Calculated properties

Y2PdZn5 (Cmcm)
functional: r²SCAN
yttrium 4d occupation number per atom: 2.4
centre of gravity of the occupied Y 4d states with respect to the Fermi energy: -2.09 eV
palladium 4d occupation number per atom: 9.4
centre of gravity of the occupied Pd 4d states with respect to the Fermi energy: -3.19 eV
zinc 3d occupation number per atom: 10
centre of gravity of the occupied Zn 3d states with respect to the Fermi energy: -7.43 eV

Ti3Ru2Pd (P4/mmm)
functional: r²SCAN
EFG Vzz (Ru): 1.37 ×10²¹ V/m²
EFG asymmetry parameter η at the Ru site: 0.00
magnitude of the Ru quadrupole coupling constant: 15.3 MHz
highest nuclear quadrupole resonance frequency of ruthenium: 4.58 MHz
EFG Vzz (Pd): -1.93 ×10²¹ V/m²
EFG asymmetry parameter η at the Pd site: 0.00

PrPd2Ga (Pnma)
functional: r²SCAN
⟨q_Bader⟩(Pr): 1.56 e
⟨q_Bader⟩(Pd): -0.84 e
⟨q_Bader⟩(Ga): 0.12 e

Bi2IrO6 (Pc)
functional: HSE
theoretical Eg: 0.63 eV